Computed values

Q: What does RPBE give for interstitial B at the Σ11 (113)[1-10] symmetric tilt grain boundary in fluorite CoSi2 (with 1.07 solute atoms per square nanometre) (remark: not checked against measurements)?
A: The segregation energy from the same sort of site in bulk CoSi2 (negative if bound) (most stable site) is -1.48 eV.